DFT results

Within DFT-r2SCAN, monoclinic Ag$_2$SnPbBr$_6$ (Cm) is found to have a direction-averaged hole mass m$_h$ (harmonic mean) of 0.962 m_0 and a highest Γ-point phonon frequency of the simulation cell of 155.4 cm^-1. rhombohedral NaAuH$_2$ (R-3m) was studied in DFT-r2SCAN (remark: doubtful), where its direction-averaged hole mass m$_h$ (harmonic mean) equals 0.522 m_0. B2CSe (I-42d) was studied in MN12-L, where its direction-averaged hole mass m$_h$ (harmonic mean) equals 0.334 m_0. Within DFT-r2SCAN, CsNa2SbSe4 (I-42m) is found to have a direction-averaged hole mass m$_h$ (harmonic mean) of 1.688 m_0. monoclinic Mg$_2$Cd$_2$Hg$_2$TeS$_5$ (C2) was studied in DFT-r2SCAN, where its direction-averaged hole mass m$_h$ (harmonic mean) equals 0.379 m_0, its Hill-averaged shear modulus G$_H$ equals 16.15 GPa, its VRH Young's modulus equals 44.09 GPa, its highest Γ-point phonon frequency of the simulation cell equals 337.7 cm^-1, its ΔH$_{mix}$ relative to MgCdHgS$_3$ (Imm2) and MgCdHgTe$_3$ (Imm2) equals 22.94 meV atom⁻¹ and its ν (Hill average) equals 0.365. Within DFT-PBEsol, tetragonal Rb$_2$MgSnSe$_4$ (I-4) is found to have a direction-averaged hole mass m$_h$ (harmonic mean) of 0.705 m_0. cubic AgCaCoH$_6$ (F-43m) was studied in DFT-PBEsol, where its direction-averaged hole mass m$_h$ (harmonic mean) equals 1.351 m_0, its Hill-averaged shear modulus G$_H$ equals 38.23 GPa, its VRH Young's modulus equals 96.92 GPa, its second-order elastic constant C$_{11}$ equals 117.6 GPa and its second-order elastic constant C$_{12}$ equals 45.50 GPa. Within DFT-PBEsol, monoclinic Lu$_2$BiPO$_8$ (C2) (remark: doubtful) is found to have a direction-averaged hole mass m$_h$ (harmonic mean) of 3.990 m_0. BaO3 (Aea2) was studied in optB88-vdW, where its direction-averaged hole mass m$_h$ (harmonic mean) equals 2.315 m_0. TaIrGe (F-43m) was studied in rSCAN, where its direction-averaged hole mass m$_h$ (harmonic mean) equals 0.650 m_0. Within SG4, BaSrTaNbO7 (P1) is found to have a direction-averaged hole mass m$_h$ (harmonic mean) of 2.923 m_0. Within DFT-PBEsol, cubic Rb$_4$ClBr$_3$ (Pm-3m) is found to have a direction-averaged hole mass m$_h$ (harmonic mean) of 1.367 m_0, a Hill-averaged shear modulus G$_H$ of 7.24 GPa, a VRH Young's modulus of 18.60 GPa, a second-order elastic constant C$_{11}$ of 34.44 GPa and a second-order elastic constant C$_{12}$ of 4.40 GPa. Al2AsSb (Pmn21) was studied in AK13, where its direction-averaged hole mass m$_h$ (harmonic mean) equals 0.332 m_0. tetragonal RbInS$_2$ (I-4m2) was studied in DFT (LDA), where its direction-averaged hole mass m$_h$ (harmonic mean) equals 1.117 m_0. AgFe2IO6 (R3) was studied in HISS (remark: doubtful), where its direction-averaged hole mass m$_h$ (harmonic mean) equals 3.331 m_0. Within GAM, Ca3PF3 (P21/m) (remark: doubtful) is found to have a direction-averaged hole mass m$_h$ (harmonic mean) of 1.100 m_0.